First-principles data

Sn2As12P7 (P-3), wavelength: 633, thickness: 10 by r²SCAN -> average C_abs/V of a small sphere in water (λ = 400–700 nm) 7.6 μm² per μm³, average C_abs/V of a small sphere in water (λ = 700–1350 nm) 4.1 μm² per μm³, average interband ε_2 from 800 to 2500 nm 9.3
CaGaAl (No. 62), wavelength: 260, thickness: 10 by r²SCAN -> average C_abs/V of a small sphere in water (λ = 400–700 nm) 10.0 μm² per μm³, average C_abs/V of a small sphere in water (λ = 700–1350 nm) 4.1 μm² per μm³, average interband ε_2 from 800 to 2500 nm 26.8
AgPd2Te3Se3 (No. 146), wavelength: 633, thickness: 10 by r²SCAN -> average C_abs/V of a small sphere in water (λ = 400–700 nm) 10.9 μm² per μm³, average C_abs/V of a small sphere in water (λ = 700–1350 nm) 2.6 μm² per μm³, average interband ε_2 from 800 to 2500 nm 64.5
SrCaPt (Pnma), wavelength: 633, thickness: 10 by GGA-PBEsol -> average C_abs/V of a small sphere in water (λ = 400–700 nm) 30.8 μm² per μm³, average C_abs/V of a small sphere in water (λ = 700–1350 nm) 5.2 μm² per μm³, average interband ε_2 from 800 to 2500 nm 32.9
KPt2Si2 (No. 129), wavelength: 633, thickness: 10 by r²SCAN -> average C_abs/V of a small sphere in water (λ = 400–700 nm) 27.3 μm² per μm³, average C_abs/V of a small sphere in water (λ = 700–1350 nm) 4.7 μm² per μm³, average interband ε_2 from 800 to 2500 nm 39.3
LiCu3S8 (No. 148), wavelength: 633, thickness: 10 by GGA-PBEsol -> average C_abs/V of a small sphere in water (λ = 400–700 nm) 11.8 μm² per μm³, average C_abs/V of a small sphere in water (λ = 700–1350 nm) 21.7 μm² per μm³, average interband ε_2 from 800 to 2500 nm 12.5
CsCl-type ruthenium monosilicide (No. 221) by r²SCAN -> average C_abs/V of a small sphere in water (λ = 400–700 nm) 10.5 μm² per μm³
YBCO (Ba2YCu3O7), wavelength: 633, thickness: 10 by GGA-PBEsol -> average C_abs/V of a small sphere in water (λ = 400–700 nm) 24.5 μm² per μm³, average C_abs/V of a small sphere in water (λ = 700–1350 nm) 18.9 μm² per μm³, average interband ε_2 from 800 to 2500 nm 6.3
PdCu2 (I4/mmm), wavelength: 850, thickness: 10 by GGA-PBEsol -> average C_abs/V of a small sphere in water (λ = 400–700 nm) 20.6 μm² per μm³, average C_abs/V of a small sphere in water (λ = 700–1350 nm) 4.3 μm² per μm³, average interband ε_2 from 800 to 2500 nm 27.3
NaMo2S4 (No. 12), wavelength: 633, thickness: 10 by GGA-PBEsol -> average C_abs/V of a small sphere in water (λ = 400–700 nm) 5.4 μm² per μm³, average C_abs/V of a small sphere in water (λ = 700–1350 nm) 3.5 μm² per μm³, average interband ε_2 from 800 to 2500 nm 5.2
Pd3Pt2ZnSe (No. 25), wavelength: 633, thickness: 10 by GGA-PBEsol -> average C_abs/V of a small sphere in water (λ = 400–700 nm) 15.0 μm² per μm³, average C_abs/V of a small sphere in water (λ = 700–1350 nm) 2.6 μm² per μm³, average interband ε_2 from 800 to 2500 nm 67.0
Zr3Hg (No. 223), wavelength: 633, thickness: 10 by GGA-PBEsol -> average C_abs/V of a small sphere in water (λ = 400–700 nm) 15.5 μm² per μm³, average C_abs/V of a small sphere in water (λ = 700–1350 nm) 2.9 μm² per μm³, average interband ε_2 from 800 to 2500 nm 65.7
YAsSe (Pnma) by r²SCAN -> average C_abs/V of a small sphere in water (λ = 400–700 nm) 12.8 μm² per μm³
ScAgGe (P-62m) by r²SCAN -> average C_abs/V of a small sphere in water (λ = 400–700 nm) 12.1 μm² per μm³
Rh4AgIn24Sn4 (No. 83), wavelength: 633, thickness: 10 by r²SCAN -> average C_abs/V of a small sphere in water (λ = 400–700 nm) 11.0 μm² per μm³, average C_abs/V of a small sphere in water (λ = 700–1350 nm) 3.3 μm² per μm³, average interband ε_2 from 800 to 2500 nm 63.6
In4Sn (No. 166), wavelength: 633, thickness: 10 by r²SCAN -> average C_abs/V of a small sphere in water (λ = 400–700 nm) 4.9 μm² per μm³, average C_abs/V of a small sphere in water (λ = 700–1350 nm) 1.6 μm² per μm³, average interband ε_2 from 800 to 2500 nm 52.6